Simulation summary

Task: estimate the vdW-DF-C09 result for tetragonal Li<sub>2</sub>Sc<sub>2</sub>Sr<sub>3</sub>O<sub>5</sub>Se<sub>2</sub> (I4/mmm, no. 139) (remark: doubtful: it includes the strain energy of another functional's geometry).
Answer: E<sub>form</sub> -2.95 eV per atom

Task: estimate the PET-OMAD-S (machine-learned potential) result for Sc4As3N (Pm-3m).
Answer: E<sub>form</sub> -1.24 eV per atom